Simulation summary

We ran GGA-PBEsol on Pb3CdSn2Te6 (lead cadmium tin telluride) (space group Cmmm) and found that its lattice parameter along the a axis is 6.341 Å, its b-axis lattice constant is 18.89 Å, its lattice constant c is 6.336 Å, its density is 7.602 g/cm³, its average nearest-neighbor distance ⟨d_NN⟩ is 3.097 Å and its average distance from Te to its 6 nearest neighbors is 3.163 Å.